Simulation summary

tetragonal BaZn3S4 (I-4m2) by r2SCAN -> shear modulus μ 34.4 GPa, modulus of elasticity 88.4 GPa
monoclinic NbNS (P21/m) by HSE06 -> theoretical Eg (direct) 1.08 eV